Calculated properties

r²SCAN shifted to the HSE06 gap predicts that rhombohedral Ga₃Cm(BO₃)₄ [#155] has a refractive index extrapolated to infinite wavelength of 1.77, a high-frequency dielectric constant ε∞ of 3.14, an index of refraction n for 589 nm light of 1.79, a long-wavelength birefringence of 0.058, a refractive-index anisotropy at 589 nm of 0.060 and an Abbe value of 74.
r²SCAN+rVV10 shifted to the HSE06 gap gives orthorhombic SnCs₂Sb₂ [#72] a refractive index extrapolated to infinite wavelength of 2.68, a high-frequency dielectric constant ε∞ of 7.20, an index of refraction n for 589 nm light of 3.03, a long-wavelength birefringence of 0.424, a refractive-index anisotropy at 589 nm of 0.554 and a photon energy at which the direct absorption coefficient reaches 1 μm⁻¹ of 1.48 eV.
r²SCAN+rVV10 shifted to the HSE06 gap predicts that monoclinic Sn₂SrBaSe₄ [#10] has a refractive index extrapolated to infinite wavelength of 2.92, a high-frequency dielectric constant ε∞ of 8.50, an index of refraction n for 589 nm light of 3.38, a long-wavelength birefringence of 0.090, a refractive-index anisotropy at 589 nm of 0.156 and a photon energy at which the direct absorption coefficient reaches 1 μm⁻¹ of 2.06 eV.
r²SCAN+rVV10 shifted to the HSE06 gap gives triclinic C₁₂H₈O₄ [#2] a refractive index extrapolated to infinite wavelength of 1.80, a high-frequency dielectric constant ε∞ of 3.25, an index of refraction n for 589 nm light of 1.89, a long-wavelength birefringence of 0.513, a refractive-index anisotropy at 589 nm of 0.628 and an Abbe value of 11.
r²SCAN+rVV10 shifted to the HSE06 gap predicts that triclinic C₁₁H₁₇NO₃ [#1] has a refractive index extrapolated to infinite wavelength of 1.61, a high-frequency dielectric constant ε∞ of 2.58, an index of refraction n for 589 nm light of 1.62, a long-wavelength birefringence of 0.104, a refractive-index anisotropy at 589 nm of 0.114 and an Abbe value of 52.
r²SCAN+rVV10 shifted to the HSE06 gap gives monoclinic NpTlS₂Cl [#11] a refractive index extrapolated to infinite wavelength of 2.37, a high-frequency dielectric constant ε∞ of 5.63, an index of refraction n for 589 nm light of 2.61, a long-wavelength birefringence of 0.227, a refractive-index anisotropy at 589 nm of 0.323 and a photon energy at which the direct absorption coefficient reaches 1 μm⁻¹ of 2.20 eV.
r²SCAN+rVV10 shifted to the HSE06 gap predicts that In3AsS3 [Cm] has a refractive index extrapolated to infinite wavelength of 2.56, a high-frequency dielectric constant ε∞ of 6.57, an index of refraction n for 589 nm light of 2.83, a long-wavelength birefringence of 0.006, a refractive-index anisotropy at 589 nm of 0.234 and a photon energy at which the direct absorption coefficient reaches 1 μm⁻¹ of 1.47 eV.
r²SCAN+U shifted to the HSE06 gap predicts that tetragonal FeSrF₄ [#140] has a refractive index extrapolated to infinite wavelength of 1.50, a high-frequency dielectric constant ε∞ of 2.26, an index of refraction n for 589 nm light of 1.51, a long-wavelength birefringence of 0.016, a refractive-index anisotropy at 589 nm of 0.018 and an Abbe value of 67.
r²SCAN+rVV10 shifted to the HSE06 gap predicts that FrAs2 [C2/m] has a refractive index extrapolated to infinite wavelength of 2.78, a high-frequency dielectric constant ε∞ of 7.70, an index of refraction n for 589 nm light of 3.32, a long-wavelength birefringence of 0.570, a refractive-index anisotropy at 589 nm of 0.831 and a photon energy at which the direct absorption coefficient reaches 1 μm⁻¹ of 1.50 eV.
r²SCAN+rVV10 shifted to the HSE06 gap predicts that rhombohedral Bi₂HgK₂Cs₂ [#166] has a refractive index extrapolated to infinite wavelength of 2.60, a high-frequency dielectric constant ε∞ of 6.77, an index of refraction n for 589 nm light of 3.71, a long-wavelength birefringence of 0.771, a refractive-index anisotropy at 589 nm of 2.442 and a photon energy at which the direct absorption coefficient reaches 1 μm⁻¹ of 1.60 eV.
r²SCAN+rVV10 shifted to the HSE06 gap predicts that cubic BiAgCaBa [#216] has a refractive index extrapolated to infinite wavelength of 6.34, a high-frequency dielectric constant ε∞ of 40.1, an index of refraction n for 589 nm light of 3.15, a photon energy at which the direct absorption coefficient reaches 1 μm⁻¹ of 0.61 eV, a calculated onset–gap separation (E_onset − E_gap) of 0.43 eV and a photon energy at which the direct absorption coefficient reaches 10 μm⁻¹ of 0.62 eV.
r²SCAN shifted to the HSE06 gap gives monoclinic GaNbP₂O₁₂S [#9] a refractive index extrapolated to infinite wavelength of 1.73, a high-frequency dielectric constant ε∞ of 3.00, an index of refraction n for 589 nm light of 1.77, a long-wavelength birefringence of 0.041, a refractive-index anisotropy at 589 nm of 0.049 and an Abbe value of 27.
r²SCAN+U+rVV10 shifted to the HSE06 gap gives rhombohedral MnBeK₂Cl₆ [#155] a refractive index extrapolated to infinite wavelength of 1.55, a high-frequency dielectric constant ε∞ of 2.41, an index of refraction n for 589 nm light of 1.57, a long-wavelength birefringence of 0.069, a refractive-index anisotropy at 589 nm of 0.074 and an Abbe value of 46.
r²SCAN shifted to the HSE06 gap predicts that monoclinic lutetium oxysulphate [#15] has a refractive index extrapolated to infinite wavelength of 1.88, a high-frequency dielectric constant ε∞ of 3.52, an index of refraction n for 589 nm light of 1.90, a long-wavelength birefringence of 0.049, a refractive-index anisotropy at 589 nm of 0.052 and an Abbe value of 65.
r²SCAN+rVV10 shifted to the HSE06 gap gives Rb3SmTm2S6 [C2/m] a refractive index extrapolated to infinite wavelength of 2.15, a high-frequency dielectric constant ε∞ of 4.62, an index of refraction n for 589 nm light of 2.25, a long-wavelength birefringence of 0.086, a refractive-index anisotropy at 589 nm of 0.108 and an Abbe value of 16.
r²SCAN+rVV10 shifted to the HSE06 gap gives triclinic C₁₁H₁₈CdO₁₀ [#2] a refractive index extrapolated to infinite wavelength of 1.66, a high-frequency dielectric constant ε∞ of 2.74, an index of refraction n for 589 nm light of 1.68, a long-wavelength birefringence of 0.230, a refractive-index anisotropy at 589 nm of 0.253 and an Abbe value of 33.
r²SCAN+rVV10 shifted to the HSE06 gap gives TlBiGeS3 [P21/m] a refractive index extrapolated to infinite wavelength of 3.39, a high-frequency dielectric constant ε∞ of 11.5, an index of refraction n for 589 nm light of 4.20, a long-wavelength birefringence of 0.382, a refractive-index anisotropy at 589 nm of 0.742 and a photon energy at which the direct absorption coefficient reaches 1 μm⁻¹ of 1.53 eV.
r²SCAN+U shifted to the HSE06 gap gives KMnF3 [Pnma] a refractive index extrapolated to infinite wavelength of 1.47, a high-frequency dielectric constant ε∞ of 2.17, an index of refraction n for 589 nm light of 1.48, a long-wavelength birefringence of 0.001, a refractive-index anisotropy at 589 nm of 0.001 and an Abbe value of 75. Experiment gives KMnF3 (cubic, Pm-3m) a refractive index of 1.4464 (at 605 nm, 298 K) and an electronic permittivity of 2.1 (300 K, infrared reflection).
r²SCAN+rVV10 shifted to the HSE06 gap predicts that triclinic C₂₆H₃₆N₄O₆ [#2] has a refractive index extrapolated to infinite wavelength of 1.68, a high-frequency dielectric constant ε∞ of 2.81, an index of refraction n for 589 nm light of 1.70, a long-wavelength birefringence of 0.221, a refractive-index anisotropy at 589 nm of 0.242 and an Abbe value of 35.
r²SCAN+U shifted to the HSE06 gap predicts that monoclinic UTlBr₅ [#15] has a refractive index extrapolated to infinite wavelength of 1.88, a high-frequency dielectric constant ε∞ of 3.53, an index of refraction n for 589 nm light of 1.94, a long-wavelength birefringence of 0.092, a refractive-index anisotropy at 589 nm of 0.110 and an Abbe value of 20.
r²SCAN shifted to the HSE06 gap gives NbVIr2Sn2 [Pm] a refractive index extrapolated to infinite wavelength of 4.39, a high-frequency dielectric constant ε∞ of 19.3, an index of refraction n for 589 nm light of 7.34, a long-wavelength birefringence of 0.021, a refractive-index anisotropy at 589 nm of 0.339 and a photon energy at which the direct absorption coefficient reaches 1 μm⁻¹ of 1.77 eV.
r²SCAN shifted to the HSE06 gap + SOC predicts that Pb5(PO4)3Cl [P63/m] has a refractive index extrapolated to infinite wavelength of 2.04, a high-frequency dielectric constant ε∞ of 4.16, an index of refraction n for 589 nm light of 2.10, a long-wavelength birefringence of 0.005, a refractive-index anisotropy at 589 nm of 0.005 and an Abbe value of 26. Measurements on it find a refractive index of 2.058 (pyromorphite, at 589 nm) and a size of the birefringence of 0.008 (pyromorphite, single crystal, at 589 nm).
r²SCAN shifted to the HSE06 gap predicts that trigonal SnAcSbO₆ [#163] has a refractive index extrapolated to infinite wavelength of 1.85, a high-frequency dielectric constant ε∞ of 3.41, an index of refraction n for 589 nm light of 1.87, a long-wavelength birefringence of 0.023, a refractive-index anisotropy at 589 nm of 0.024 and an Abbe value of 46.
r²SCAN shifted to the HSE06 gap predicts that orthorhombic MoMgCa₂N₄ [#31] has a refractive index extrapolated to infinite wavelength of 2.29, a high-frequency dielectric constant ε∞ of 5.26, an index of refraction n for 589 nm light of 2.40, a long-wavelength birefringence of 0.034, a refractive-index anisotropy at 589 nm of 0.048 and an Abbe value of 16.